[PBEsol+DMFT] AlCa2CoO6 [C2/m]: long-time d-shell moment in the paramagnet (maximum over sites) = 1.829 Bohr magnetons, largest unscreened (instantaneous) d-shell local moment = 2.228 Bohr magnetons
[PBEsol+DMFT] B20-type manganese monogermanide, (111) in-plane biaxial strain of +1%: long-time d-shell moment in the paramagnet (maximum over sites) = 1.364 Bohr magnetons, largest unscreened (instantaneous) d-shell local moment = 2.339 Bohr magnetons, m*/m_band = 2.877
[PBEsol+DMFT] B2 ruthenium aluminide: long-time d-shell moment in the paramagnet (maximum over sites) = 0.128 Bohr magnetons, largest unscreened (instantaneous) d-shell local moment = 1.409 Bohr magnetons, m*/m_band = 1.203
[PBEsol+DMFT] CoIn2O6Pb [R3]: long-time d-shell moment in the paramagnet (maximum over sites) = 2.848 Bohr magnetons, largest unscreened (instantaneous) d-shell local moment = 2.879 Bohr magnetons
[PBEsol+DMFT] CSiTiW [R3m]: long-time d-shell moment in the paramagnet (maximum over sites) = 0.119 Bohr magnetons, largest unscreened (instantaneous) d-shell local moment = 1.569 Bohr magnetons, m*/m_band = 1.066
[PBEsol+DMFT] Fe5Mn2Ti [I4/mmm], (001) in-plane biaxial strain of +3%: long-time d-shell moment in the paramagnet (maximum over sites) = 3.055 Bohr magnetons, largest unscreened (instantaneous) d-shell local moment = 3.372 Bohr magnetons
[PBEsol+DMFT] RhBiSe [P213], at 3 GPa: long-time d-shell moment in the paramagnet (maximum over sites) = 0.002 Bohr magnetons, largest unscreened (instantaneous) d-shell local moment = 1.157 Bohr magnetons
[PBEsol+DMFT] MoCu3Co2 [P-6m2]: long-time d-shell moment in the paramagnet (maximum over sites) = 1.156 Bohr magnetons, largest unscreened (instantaneous) d-shell local moment = 1.746 Bohr magnetons, m*/m_band = 3.021
[PBEsol+DMFT] HfMn2Zn3 [P4/mmm], in the HfTi2Zn3 lattice: long-time d-shell moment in the paramagnet (maximum over sites) = 3.411 Bohr magnetons, largest unscreened (instantaneous) d-shell local moment = 3.555 Bohr magnetons
[PBEsol+DMFT] SrRhIrGe2 [I-4m2]: long-time d-shell moment in the paramagnet (maximum over sites) = 0.000 Bohr magnetons, largest unscreened (instantaneous) d-shell local moment = 1.153 Bohr magnetons, m*/m_band = 1.024
[PBEsol+DMFT] InMg2MoO6 [R3], (0001) in-plane biaxial strain of +2%: long-time d-shell moment in the paramagnet (maximum over sites) = 0.829 Bohr magnetons, largest unscreened (instantaneous) d-shell local moment = 1.635 Bohr magnetons
[PBEsol+DMFT] CoNi5S8 [F-43m], under uniaxial strain of +0.8% in the [110] direction: long-time d-shell moment in the paramagnet (maximum over sites) = 0.252 Bohr magnetons, largest unscreened (instantaneous) d-shell local moment = 1.547 Bohr magnetons, m*/m_band = 1.286
[PBEsol+DMFT] Fe2IrRh6Ti3 [C2/m]: long-time d-shell moment in the paramagnet (maximum over sites) = 2.067 Bohr magnetons, largest unscreened (instantaneous) d-shell local moment = 2.489 Bohr magnetons
[PBEsol+DMFT] Co5Al4 [I4/mmm]: long-time d-shell moment in the paramagnet (maximum over sites) = 0.522 Bohr magnetons, largest unscreened (instantaneous) d-shell local moment = 1.472 Bohr magnetons, m*/m_band = 1.853
[PBEsol+DMFT] F6MnPbZn [P312]: long-time d-shell moment in the paramagnet (maximum over sites) = 4.917 Bohr magnetons, largest unscreened (instantaneous) d-shell local moment = 4.925 Bohr magnetons
[PBEsol+DMFT] Ba2NiO3F [P4/nmm]: long-time d-shell moment in the paramagnet (maximum over sites) = 0.941 Bohr magnetons, largest unscreened (instantaneous) d-shell local moment = 1.471 Bohr magnetons, m*/m_band = 2.701
[PBEsol+DMFT] BaTiS3 [Pm-3m]: long-time d-shell moment in the paramagnet (maximum over sites) = 0.034 Bohr magnetons, largest unscreened (instantaneous) d-shell local moment = 1.461 Bohr magnetons
[PBEsol+DMFT] 1T-manganese ditelluride: long-time d-shell moment in the paramagnet (maximum over sites) = 3.076 Bohr magnetons, largest unscreened (instantaneous) d-shell local moment = 3.314 Bohr magnetons
[PBEsol+DMFT] Hf3NV [Pm-3m], in the Hf3TaN lattice: long-time d-shell moment in the paramagnet (maximum over sites) = 1.248 Bohr magnetons, largest unscreened (instantaneous) d-shell local moment = 2.304 Bohr magnetons, m*/m_band = 1.813
[PBEsol+DMFT] Mn5O12V4 [C2/c]: long-time d-shell moment in the paramagnet (maximum over sites) = 4.806 Bohr magnetons, largest unscreened (instantaneous) d-shell local moment = 4.826 Bohr magnetons
[PBEsol+DMFT] MoTa2Ti [Immm]: long-time d-shell moment in the paramagnet (maximum over sites) = 0.112 Bohr magnetons, largest unscreened (instantaneous) d-shell local moment = 1.728 Bohr magnetons, m*/m_band = 1.073
[PBEsol+DMFT] Al5Pd3 [Pmmm], in the Ag3Al5 lattice: long-time d-shell moment in the paramagnet (maximum over sites) = 0.023 Bohr magnetons, largest unscreened (instantaneous) d-shell local moment = 0.715 Bohr magnetons, m*/m_band = 1.010
[PBEsol+DMFT] CoCuNi [P4/nmm]: long-time d-shell moment in the paramagnet (maximum over sites) = 0.936 Bohr magnetons, largest unscreened (instantaneous) d-shell local moment = 1.654 Bohr magnetons, m*/m_band = 2.373
[PBEsol+DMFT] GaPtV [Cmcm], under uniaxial strain of -4.5% in the [010] direction: long-time d-shell moment in the paramagnet (maximum over sites) = 1.156 Bohr magnetons, largest unscreened (instantaneous) d-shell local moment = 2.205 Bohr magnetons, m*/m_band = 2.035
[PBEsol+DMFT] HfPbPd [F-43m]: long-time d-shell moment in the paramagnet (maximum over sites) = 0.026 Bohr magnetons, largest unscreened (instantaneous) d-shell local moment = 0.802 Bohr magnetons
[PBEsol+DMFT] AgMnSe4Ti [Imma]: long-time d-shell moment in the paramagnet (maximum over sites) = 3.742 Bohr magnetons, largest unscreened (instantaneous) d-shell local moment = 3.892 Bohr magnetons
[PBEsol+DMFT] MAX-phase niobium gallium carbide, under uniaxial strain of +0.8% in the [11-20] direction: long-time d-shell moment in the paramagnet (maximum over sites) = 0.088 Bohr magnetons, largest unscreened (instantaneous) d-shell local moment = 1.695 Bohr magnetons, m*/m_band = 1.080
[PBEsol+DMFT] MnTe4Ti [C2/m], at 8 GPa: long-time d-shell moment in the paramagnet (maximum over sites) = 3.038 Bohr magnetons, largest unscreened (instantaneous) d-shell local moment = 3.289 Bohr magnetons
[PBEsol+DMFT] Au2O5Ru [I4mm], in the RuCu2O5 lattice: long-time d-shell moment in the paramagnet (maximum over sites) = 0.559 Bohr magnetons, largest unscreened (instantaneous) d-shell local moment = 1.581 Bohr magnetons, m*/m_band = 1.392
[PBEsol+DMFT] As2Fe2O7 [P2_1/c], in the Fe2P2O7 lattice: long-time d-shell moment in the paramagnet (maximum over sites) = 3.834 Bohr magnetons, largest unscreened (instantaneous) d-shell local moment = 3.858 Bohr magnetons
[PBEsol+DMFT] Rh2CoAl4 [P4/mmm]: long-time d-shell moment in the paramagnet (maximum over sites) = 0.272 Bohr magnetons, largest unscreened (instantaneous) d-shell local moment = 1.382 Bohr magnetons, m*/m_band = 1.241
[PBEsol+DMFT] Ti3W [Immm]: long-time d-shell moment in the paramagnet (maximum over sites) = 0.165 Bohr magnetons, largest unscreened (instantaneous) d-shell local moment = 1.647 Bohr magnetons, m*/m_band = 1.162